Simulation summary

## Sc2W2C3 (C2/m), (001)-oriented surface, 10.3 Å film
r2SCAN+SOC results
D(E) averaged from about 0.2 eV below to about 0.2 eV above E_F: 0.536 states/eV per atom

## ZnInGeAs3 (Cm), Cu_Zn, 1 in 6
r²SCAN results
length of lattice vector a: 13.59 Å
unit-cell parameter b: 4.061 Å
lattice parameter c: 5.842 Å
average distance from the impurity site to the 4 nearest atoms: 2.367 Å
volume change per atom: -0.731 %

## corundum-type In2O3 (R-3c), (0001) surface, 9.7 Å film
r²SCAN results
computed E_g: 1.9 eV
experiment: bulk In2O3 (corundum (α), R-3c): optical gap = 3.7 eV

## U2Ni3Al (P6_3/mmc), (10-10)-oriented surface, 4.5 Å film
r²SCAN results
D(E) averaged from about 0.2 eV below to about 0.2 eV above E_F: 0.896 states/eV per atom
spin polarization ratio near the Fermi energy: 39.90 %
largest local magnetic moment (spin contribution): 2.457 Bohr magnetons

## Sc3InZn2N2 (Amm2)
r²SCAN results
D(E) averaged from about 0.4 eV below to about 0.4 eV above E_F: 0.452 states/eV per atom

## Ti5In4Al (P4/mmm), (101) surface, 8.7 Å film
r2SCAN+SOC results
remark: doubtful: it includes the strain energy of another functional's geometry
surface energy γ: 1.7 J/m2

## La2AgSi (P2_1/m), neutral Si_i, 32-atom cell
TM results
D(E) averaged from about 0.4 eV below to about 0.4 eV above E_F: 0.917 states/eV per atom

## Li2AuGe (F-43m), neutral Au_Li (next to 4 Ge and 4 Li), 32-atom cell
r²SCAN results
D(E) averaged from about 0.4 eV below to about 0.4 eV above E_F: 0.225 states/eV per atom

## Sr2RuGa (R3m), neutral Ga_Ru, 28-atom cell, from the pure elements
r²SCAN results
defect formation energy: -0.8 eV

## MnCo4Al5 (P4/mmm), (110)-oriented surface, 8.0 Å film
vdW-DF-C09 results
D(E) averaged from about 0.2 eV below to about 0.2 eV above E_F: 0.681 states/eV per atom
spin polarization ratio near the Fermi energy: -5.27 %
largest local magnetic moment (spin contribution): 2.758 Bohr magnetons

## MgHf5N6 (C2/m)
GGA-PBEsol results
bulk elastic modulus: 268 GPa

## SrTl (Pm-3m), (110) surface, 8.5 Å film
r²SCAN results
work function φ: 3.2 eV

## SrAl3Si (I4mm), Zn_Si, 1 in 5
HSE results
energy of substitution: -0.4 eV

## Sc3Ru2Al (P4/mmm), (110)-oriented surface, 9.1 Å film
GGA-PBEsol results
remark: doubtful
D(E) averaged from about 0.2 eV below to about 0.2 eV above E_F: 0.749 states/eV per atom

## HfTaCN (R-3m)
GGA-PBEsol results
ΔH_f: -1.2 eV/atom

## LaAgInGa (F-43m), (110) surface, 7.5 Å film
HSE12+SOC results
remark: doubtful
work function φ: 3.8 eV

## ZrMn2B2 (I4/mmm), (100)-oriented surface, 11.8 Å film
GGA-PBEsol results
magnetic moment: 0.5 μ_B/atom

## Ge3N4, (0001) film, about 8 Å thick, with P for the outermost N
GGA-PBEsol results
computed direct band gap: 1.010 eV

## BaTiO3 (P2_1/m), (001)-oriented surface, 12.6 Å film
HSE results
CBM depth below vacuum: 1.0 eV
experiment: BaTiO3 (phase not stated): electron affinity = 3.82 eV (conduction band minimum relative to vacuum)

## ZnWO4 (P2_1/c), (001)-oriented surface, 10.3 Å film
vdW-DF3-opt1 results
remark: doubtful: it includes the strain energy of another functional's geometry
surface energy γ: 0.9 J/m2

## MgSc2Hf (P4/mmm)
HSE results
D(E) averaged from about 0.2 eV below to about 0.2 eV above E_F: 0.627 states/eV per atom
mean Fermi speed: 3.379 10⁵ m/s

## Ag3Cu (R-3m)
GGA-PBEsol results
ΔH_f: 0.1 eV/atom

## NbSn2S6 (C2/m)
r2SCAN+D3(BJ) results
D(E) averaged from about 0.4 eV below to about 0.4 eV above E_F: 0.255 states/eV per atom

## Sc3Zr (P4/mmm), (110)-oriented surface, 11.3 Å film
DFT-LDA results
remark: doubtful: it includes the strain energy of another functional's geometry
surface energy γ: 1.3 J/m2